Simulation summary

L12 TaRh<sub>3</sub> (Pm-3m)
functional: DFT (PBEsol)
calculated electronic band gap: 0.00 eV